DFT results

When Rh2PdIn3 (P4/mmm) is calculated with r²SCAN, the absorption cross section per unit volume of a small sphere in water from 400 to 700 nm is 23 μm²/μm³ and the absorption cross section per unit volume of a small sphere in water from 700 to 1350 nm is 7.3 μm²/μm³.
We ran r²SCAN on La2Ir4GeP3 (P-4m2) and found that its absorption cross section per unit volume of a small sphere in water from 400 to 700 nm is 14 μm²/μm³ and its absorption cross section per unit volume of a small sphere in water from 700 to 1350 nm is 6.3 μm²/μm³.
When TiNb6Mo2 (C2/m) is calculated with r²SCAN, the absorption cross section per unit volume of a small sphere in water from 400 to 700 nm is 12 μm²/μm³ and the absorption cross section per unit volume of a small sphere in water from 700 to 1350 nm is 3.9 μm²/μm³.
When Ca2Au9Sn (R-3m) is calculated with r²SCAN, the absorption cross section per unit volume of a small sphere in water from 400 to 700 nm is 24 μm²/μm³ and the absorption cross section per unit volume of a small sphere in water from 700 to 1350 nm is 3.6 μm²/μm³.
We ran r²SCAN on La3Ni2Cu4 (C2/m) and found that its absorption cross section per unit volume of a small sphere in water from 400 to 700 nm is 17 μm²/μm³ and its absorption cross section per unit volume of a small sphere in water from 700 to 1350 nm is 5.4 μm²/μm³.
We ran r2SCAN+rVV10 on BaIn3Bi (I4mm) and found that its absorption cross section per unit volume of a small sphere in water from 400 to 700 nm is 13 μm²/μm³ and its absorption cross section per unit volume of a small sphere in water from 700 to 1350 nm is 4.5 μm²/μm³.
When WCoP8 (P-31c) is calculated with r²SCAN, the absorption cross section per unit volume of a small sphere in water from 400 to 700 nm is 7.5 μm²/μm³ and the absorption cross section per unit volume of a small sphere in water from 700 to 1350 nm is 2.6 μm²/μm³.
When SnBi (I-4m2) is calculated with r2SCAN+rVV10, the absorption cross section per unit volume of a small sphere in water from 400 to 700 nm is 7.3 μm²/μm³ and the absorption cross section per unit volume of a small sphere in water from 700 to 1350 nm is 1.3 μm²/μm³.
We ran r²SCAN on Mg2Ag4ZnGa2 (C2/m) and found that its absorption cross section per unit volume of a small sphere in water from 400 to 700 nm is 10 μm²/μm³ and its absorption cross section per unit volume of a small sphere in water from 700 to 1350 nm is 2.2 μm²/μm³.
We ran r²SCAN on Y2RuPtC (P4/mmm) and found that its absorption cross section per unit volume of a small sphere in water from 400 to 700 nm is 24 μm²/μm³ and its absorption cross section per unit volume of a small sphere in water from 700 to 1350 nm is 6.8 μm²/μm³.
We ran r²SCAN on TaCoGa (P-62m) and found that its absorption cross section per unit volume of a small sphere in water from 400 to 700 nm is 7.9 μm²/μm³ and its absorption cross section per unit volume of a small sphere in water from 700 to 1350 nm is 2.0 μm²/μm³.
When CaLaZn2 (Fm-3m) is calculated with r²SCAN, the absorption cross section per unit volume of a small sphere in water from 400 to 700 nm is 27 μm²/μm³ and the absorption cross section per unit volume of a small sphere in water from 700 to 1350 nm is 7.2 μm²/μm³.
We ran r²SCAN on tetragonal PtO and found that its absorption cross section per unit volume of a small sphere in water from 400 to 700 nm is 6.0 μm²/μm³ and its absorption cross section per unit volume of a small sphere in water from 700 to 1350 nm is 2.9 μm²/μm³.
We ran r²SCAN on V2ZnAl (P4/mmm) and found that its absorption cross section per unit volume of a small sphere in water from 400 to 700 nm is 9.6 μm²/μm³ and its absorption cross section per unit volume of a small sphere in water from 700 to 1350 nm is 2.9 μm²/μm³.
We ran r²SCAN on Y4Ru2In5 (P2/m) and found that its absorption cross section per unit volume of a small sphere in water from 400 to 700 nm is 21 μm²/μm³ and its absorption cross section per unit volume of a small sphere in water from 700 to 1350 nm is 4.6 μm²/μm³.
When EuHg2In (Fm-3m) is calculated with r²SCAN, the absorption cross section per unit volume of a small sphere in water from 400 to 700 nm is 22 μm²/μm³ and the absorption cross section per unit volume of a small sphere in water from 700 to 1350 nm is 2.7 μm²/μm³.
When Zr2AlB2 (Cmmm) is calculated with r²SCAN, the absorption cross section per unit volume of a small sphere in water from 400 to 700 nm is 12 μm²/μm³ and the absorption cross section per unit volume of a small sphere in water from 700 to 1350 nm is 5.6 μm²/μm³.
When Sr2Cu2Ga3 (C2/m) is calculated with r²SCAN, the absorption cross section per unit volume of a small sphere in water from 400 to 700 nm is 19 μm²/μm³ and the absorption cross section per unit volume of a small sphere in water from 700 to 1350 nm is 5.9 μm²/μm³.
We ran r²SCAN on V2Co3Ni3 (Pmmm) and found that its absorption cross section per unit volume of a small sphere in water from 400 to 700 nm is 7.5 μm²/μm³ and its absorption cross section per unit volume of a small sphere in water from 700 to 1350 nm is 2.3 μm²/μm³.
We ran r²SCAN on Y3Pd13B2 (P6/mmm) and found that its absorption cross section per unit volume of a small sphere in water from 400 to 700 nm is 17 μm²/μm³ and its absorption cross section per unit volume of a small sphere in water from 700 to 1350 nm is 4.5 μm²/μm³.
When Y6Pd5Au (Immm) is calculated with r²SCAN, the absorption cross section per unit volume of a small sphere in water from 400 to 700 nm is 33 μm²/μm³ and the absorption cross section per unit volume of a small sphere in water from 700 to 1350 nm is 8.8 μm²/μm³.
When Mg3Ni2Sn2 (R-3m) is calculated with r²SCAN, the absorption cross section per unit volume of a small sphere in water from 400 to 700 nm is 14 μm²/μm³ and the absorption cross section per unit volume of a small sphere in water from 700 to 1350 nm is 6.5 μm²/μm³.
We ran r²SCAN on PdCuAg2 (F-43m) and found that its absorption cross section per unit volume of a small sphere in water from 400 to 700 nm is 25 μm²/μm³ and its absorption cross section per unit volume of a small sphere in water from 700 to 1350 nm is 5.0 μm²/μm³.
We ran r²SCAN on Y2PtSi (Amm2) and found that its absorption cross section per unit volume of a small sphere in water from 400 to 700 nm is 20 μm²/μm³ and its absorption cross section per unit volume of a small sphere in water from 700 to 1350 nm is 5.6 μm²/μm³.